Simulation summary

- As1 La4 Sb2 Te1 (P2/m): r2SCAN+rVV10 elastic constant (C44) 52.3 GPa, elastic constant (C55) 52.3 GPa, elastic constant (C66) 37.6 GPa, elastic constant (C15) -21.6 GPa, elastic constant (C25) 21.2 GPa, elastic constant (C35) 0.2 GPa
- Ba2 Cu1 Pd6 Si1 (C2/m): DFT (r2SCAN) elastic constant (C44) 30.7 GPa, elastic constant (C55) 26.3 GPa, elastic constant (C66) 32.5 GPa, elastic constant (C15) -0.4 GPa, elastic constant (C25) -15.2 GPa, elastic constant (C35) -2.0 GPa
- Nb2CSeS (P3m1): r2SCAN+rVV10 elastic constant (C11) 270 GPa, elastic constant (C12) 54.9 GPa, elastic constant (C13) 19.6 GPa, elastic constant (C33) 71.8 GPa, elastic constant (C44) 18.0 GPa, elastic constant (C14) 0.1 GPa
- creedite (Ca$_3$Al$_2$(SO$_4$)(OH)$_2$F$_8$·2H$_2$O): DFT (r2SCAN) elastic constant (C46) -3.2 GPa
- Nb1 Ni1 P1 (Pnma): DFT (r2SCAN) elastic constant (C44) 117 GPa, elastic constant (C55) 106 GPa, elastic constant (C66) 129 GPa
- Ba1 Cr2 Ni1 O8 (R-3): r2SCAN+U elastic constant (C15) 1.2 GPa
- LaCo6As4 (P-6m2): DFT (r2SCAN) elastic constant (C11) 234 GPa, elastic constant (C12) 65.3 GPa, elastic constant (C13) 46.3 GPa, elastic constant (C33) 171 GPa, elastic constant (C44) 69.1 GPa
- C2 Mn3 (Pnma): DFT (r2SCAN) elastic constant (C44) 156 GPa, elastic constant (C55) 132 GPa, elastic constant (C66) 163 GPa
- Ca1 F7 Nb1 (P2$_1$/m): DFT (r2SCAN) elastic constant (C11) 109 GPa, elastic constant (C12) 42.3 GPa, elastic constant (C13) 37.0 GPa, elastic constant (C22) 92.3 GPa, elastic constant (C23) 60.7 GPa, elastic constant (C33) 105 GPa
- Ag1 Pd3 Zn1 (C2/m): DFT (r2SCAN) elastic constant (C46) -8.4 GPa
- B5 Ba1 K1 O9 (P2$_1$/c): DFT (r2SCAN) elastic constant (C44) 12.9 GPa, elastic constant (C55) 31.3 GPa, elastic constant (C66) 27.4 GPa, elastic constant (C15) -8.6 GPa, elastic constant (C25) -3.2 GPa, elastic constant (C35) -10.3 GPa
- Al4 Co1 Ni1 Sc2 (Amm2): DFT (r2SCAN) elastic constant (C44) 61.1 GPa, elastic constant (C55) 76.7 GPa, elastic constant (C66) 116 GPa
- I3 O1 Y2 (C2/m): r2SCAN+rVV10 elastic constant (C46) -1.7 GPa
- Ga1 Sc2 Sn1 (P2$_1$/m): DFT (r2SCAN) elastic constant (C11) 161 GPa, elastic constant (C12) 38.6 GPa, elastic constant (C13) 50.5 GPa, elastic constant (C22) 146 GPa, elastic constant (C23) 54.7 GPa, elastic constant (C33) 126 GPa
- In5 Ti1 Zr6 (P2/m): DFT (r2SCAN) elastic constant (C11) 184 GPa, elastic constant (C12) 77.8 GPa, elastic constant (C13) 38.4 GPa, elastic constant (C22) 153 GPa, elastic constant (C23) 69.8 GPa, elastic constant (C33) 192 GPa
- Ni2 Sc2 Zr3 (C2/m): DFT (r2SCAN) elastic constant (C11) 123 GPa, elastic constant (C12) 71.3 GPa, elastic constant (C13) 74.5 GPa, elastic constant (C22) 149 GPa, elastic constant (C23) 73.4 GPa, elastic constant (C33) 136 GPa
- C9H10EuN3O9 (P-1, No. 2): r2SCAN+rVV10 elastic constant (C44) 12.1 GPa, elastic constant (C55) 13.5 GPa, elastic constant (C66) 17.1 GPa, elastic constant (C14) 4.1 GPa, elastic constant (C15) -7.5 GPa, elastic constant (C16) 13.2 GPa
- P1 Si1 (R-3m): r2SCAN+rVV10 elastic constant (C11) 182 GPa, elastic constant (C12) 35.0 GPa, elastic constant (C13) 9.1 GPa, elastic constant (C33) 35.2 GPa, elastic constant (C44) 13.5 GPa, elastic constant (C14) 0.0 GPa
- KCeAgS3 (Cmcm): r2SCAN+rVV10 elastic constant (C11) 92.6 GPa, elastic constant (C12) 21.2 GPa, elastic constant (C13) 15.4 GPa, elastic constant (C22) 39.0 GPa, elastic constant (C23) 15.6 GPa, elastic constant (C33) 108 GPa
- SrMg2In2 (I4/mmm): DFT (r2SCAN) elastic constant (C11) 45.7 GPa, elastic constant (C12) 33.3 GPa, elastic constant (C13) 33.2 GPa, elastic constant (C33) 59.1 GPa, elastic constant (C44) 26.4 GPa, elastic constant (C66) 24.8 GPa
- Hf5 N5 Sc1 (C2/m): DFT (r2SCAN) elastic constant (C11) 434 GPa, elastic constant (C12) 164 GPa, elastic constant (C13) 126 GPa, elastic constant (C22) 395 GPa, elastic constant (C23) 154 GPa, elastic constant (C33) 443 GPa
- Cs2 F12 Li1 Rh3 (R-3m): DFT (r2SCAN) elastic constant (C11) 96.2 GPa, elastic constant (C12) 35.7 GPa, elastic constant (C13) 22.4 GPa, elastic constant (C33) 82.1 GPa, elastic constant (C44) 18.0 GPa, elastic constant (C14) -3.8 GPa
- ThV$_2$O$_7$·2H$_2$O (P-1): DFT (r2SCAN) elastic constant (C44) 17.8 GPa, elastic constant (C55) 34.0 GPa, elastic constant (C66) 17.6 GPa, elastic constant (C14) 10.7 GPa, elastic constant (C15) -4.3 GPa, elastic constant (C16) -3.9 GPa
- In3 Mg2 S8 Ti1 (R-3m): DFT (r2SCAN) elastic constant (C11) 123 GPa, elastic constant (C12) 57.2 GPa, elastic constant (C13) 47.6 GPa, elastic constant (C33) 122 GPa, elastic constant (C44) 21.8 GPa, elastic constant (C14) 10.7 GPa
- C11H8Cl2N2OS (P-1): r2SCAN+rVV10 elastic constant (C44) 10.6 GPa, elastic constant (C55) 7.9 GPa, elastic constant (C66) 7.1 GPa, elastic constant (C14) 1.5 GPa, elastic constant (C15) 0.1 GPa, elastic constant (C16) 0.0 GPa
- In5 La1 Rh2 (Immm): DFT (r2SCAN) elastic constant (C11) 106 GPa, elastic constant (C12) 78.8 GPa, elastic constant (C13) 52.1 GPa, elastic constant (C22) 130 GPa, elastic constant (C23) 88.7 GPa, elastic constant (C33) 101 GPa
- Ag1 Br5 Pb2 (C2/c): r2SCAN+rVV10 elastic constant (C46) -0.8 GPa
- Al4 Ga2 Sr3 (C2/m): DFT (r2SCAN) elastic constant (C44) 41.2 GPa, elastic constant (C55) 22.2 GPa, elastic constant (C66) 42.9 GPa, elastic constant (C15) 3.2 GPa, elastic constant (C25) -4.3 GPa, elastic constant (C35) -12.0 GPa
- Cl3 N3 Ti1 (P-1): r2SCAN+rVV10 elastic constant (C44) 5.2 GPa, elastic constant (C55) 11.7 GPa, elastic constant (C66) 7.4 GPa, elastic constant (C14) -0.6 GPa, elastic constant (C15) 4.3 GPa, elastic constant (C16) 3.8 GPa
- Cs1 F1 O7 P2 Si1 (P2$_1$): DFT (r2SCAN) elastic constant (C44) 11.2 GPa, elastic constant (C55) 21.2 GPa, elastic constant (C66) 50.1 GPa, elastic constant (C15) -3.8 GPa, elastic constant (C25) -7.1 GPa, elastic constant (C35) 0.1 GPa
- Cs3Lu2Cl9 (R-3c): r2SCAN+rVV10 elastic constant (C11) 34.2 GPa, elastic constant (C12) 12.4 GPa, elastic constant (C13) 9.5 GPa, elastic constant (C33) 32.6 GPa, elastic constant (C44) 7.8 GPa, elastic constant (C14) 0.2 GPa
- Ga1 In1 S4 Zn1 (I-4): DFT (r2SCAN) elastic constant (C11) 62.6 GPa, elastic constant (C12) 30.5 GPa, elastic constant (C13) 37.0 GPa, elastic constant (C33) 65.7 GPa, elastic constant (C44) 36.9 GPa, elastic constant (C66) 33.1 GPa